## Sc2SbS (R-3m)
WC results
theoretical band-gap energy: 0.00 eV

## Al7PSb6 (I-4m2), uniaxial [100] strain of +1.5%
r²SCAN results
volume: 28.3 Å3/atom

## HfTiAu2 (C2/m), uniaxial [100] strain of +2.4%
PBEsol results
volume: 17.8 Å3/atom

## scheelite-type zirconium orthosilicate
HSE06 results
strong-absorption edge at α = 10 × 10⁴ cm⁻¹: 6.247 eV
R at 589 nm: 10.31 %
real part of the complex refractive index at 589 nm: 1.946
optical extinction coefficient at a wavelength of 589 nm: 0.000
real part of the complex refractive index at 193 nm: 2.403
optical extinction coefficient at a wavelength of 193 nm: 0.278
expt.: ZrSiO4 (zircon, I41/amd): refractive index = 1.93 (at 589 nm, single value listed)

## W4Se5Te3 (Cm), uniaxial [010] strain of +3.6%
rev-vdW-DF2 results
remark: doubtful
effective mass of electrons: 0.55 m0

## carbon diselenide (Pa-3)
DD-r²SCANH results
theoretical band-gap energy: 4.87 eV

## Pb2STe (P4/mmm)
SevenNet-l3i5 (machine-learned potential) results
volume: 31.5 Å3/atom

## C4H6N2S2Ge (Pmmn)
r²SCAN results
remark: doubtful: it includes the strain energy of another functional's geometry
enthalpy of formation: -0.07 eV atom⁻¹